DFT results

1. a-HfO2, reaction Hf-O + HBr → Hf-Br + H-O of one molecule with one Hf-O bond, at one 2.08 Å bond picked for a low product, with the attacked Hf bonded to 6 O, and the leaving O to 3 Hf at angles of 111° and 139° to the bond, in the product: r2SCAN+rVV10 (remark: a learned potential made the glass; other bonds change too; the molecule falls apart with no barrier) Bader charge of the attacked Hf 2.62 e, Bader charge of the leaving O -1.35 e, Bader charge of the molecule's Br -0.64 e, Bader charge of the transferred H 0.64 e
2. a-Hf2Si2O5N2, reaction Hf-O + H2O → Hf-OH + H-O of one molecule with one Hf-O bond, at one 2.02 Å bond picked for a low transition state, with the attacked Hf bonded to 3 O and 2 N, and the leaving O to 3 Hf at angles of 122° and 133° to the bond, with the molecule beside it, before it reacts: r2SCAN+rVV10 (remark: a learned potential made the glass; other bonds change too) Bader charge of the attacked Hf 2.56 e, Bader charge of the leaving O -1.29 e, Bader charge of the molecule's O -1.34 e, Bader charge of the transferred H 0.67 e